A neutral missing N atom (v$_{\mathrm{N}}$) (next to 1 Al and 3 Nb) in Nb$_3$AlC$_2$N$_2$ [P3m1, No. 156] (periodic cell with 32 atoms) was studied in GGA-PBEsol, where its electronic density of states near the Fermi level (within about 0.4 eV) equals 0.431 states/eV per atom.
Within r²SCAN, Ba$_2$Zr$_6$O$_{13}$ [C2/m, No. 12] is found to have an electronic density of states near the Fermi level (within about 0.4 eV) of 0.153 states/eV per atom.